First-principles data

| Formula | Space group | Theory | Result |
|---|---|---|---|
| Al1 Ge1 S1 | R-3m | r²SCAN+rVV10 | electrons per atom (filled shells, Al 3p) 1.6; electrons per atom (filled shells, Ge 4s) 1.2; band centre from the valence band top (filled shells, Ge 4s) -9.36 eV; electrons per atom (filled shells, Ge 4p) 2.9; band centre from the valence band top (filled shells, Ge 4p) -3.61 eV; electrons per atom (filled shells, S 3p) 4.7 |
| Bi1 Ge2 Sc6 Se3 | C2/m | DFT-r2SCAN | permittivity at 633 nm (ε1) 5.5; permittivity at 633 nm (ε2) 14 |
| ScNbIr2Bi2 | Pmn21 | DFT-r2SCAN | electron effective mass 0.32 m_e |
| Pd3 Sn1 Sr4 | Pmm2 | DFT-r2SCAN | shear modulus 14.5 GPa; Young's modulus 38.4 GPa; Poisson ratio 0.33; density 5.52 g/cm³; hydrostatic bulk modulus 36.6 GPa; universal anisotropy index 0.37 |